cubic Cu [No. 225], cleavage fracture on a (111) plane decorated with Al_Cu substitutional defects, Al coverage 9.04 atoms nm⁻² or 1 per 2 primitive 1×1 cells, no net cell charge, cleavage through a 2.06 Å interlayer gap | PBEsol on rescaled r2SCAN geometries (remark: not checked against measurements) | energy per unit cross-sectional area to cleave into two relaxed surfaces 2.88 J m-2
HI on θ-CuAl2(101), Al/Cu termination | optB88-vdW//rev-vdW-DF2 (remark: the same calculation in rev-vdW-DF2 missed its lab check; some starts fell apart, so it may be short-lived) | adsorption energy E_ads (negative = bound) -0.34 eV
Bi6 cluster on Ir(111), lowest-lying isomer found, unreacted with the support | DFT-PBEsol (remark: the same calculation in r2SCAN+rVV10 missed its lab check; a much lower form may have been missed; a larger cell may hold a lower, longer shape) | energy gain per atom on clustering of isolated adatoms (positive if clustering is favourable) -0.23 eV | ΔE for detaching one adatom to infinite separation on the surface -0.54 eV | cohesive energy per atom of the adsorbed cluster, including its bonding to the surface, vs. free atoms (positive = bound) 4.38 eV | fragmentation energy, N → 4 + 2 atoms, both fragments adsorbed -0.75 eV | fragmentation energy, N → 3 + 3 atoms, both fragments adsorbed -0.83 eV
thermal ALD of Rh on Rh(100) from Rh(hfac)(CO)2, then H2O, doses: 10 Pa for 2 s then 100 Pa for 10 s, with 5 s purges, hfac: hexafluoroacetylacetonate | a mean-field microkinetic model on r2SCAN+rVV10//rev-vdW-DF2 (worse than guessing on published processes) (remark: this model missed its lab check; the model has no sink for the precursor's carbon, so any that stays limits growth; saturation is unsure, as dense layers rebuild the surface; no growth of Rh, with solid C favoured; that may be false, as this functional puts deposition too far uphill; a gap in growth may be false, as a full layer can jam in the model) | net areal density of Rh atoms added per cycle at 200 °C 0.00 atoms/nm²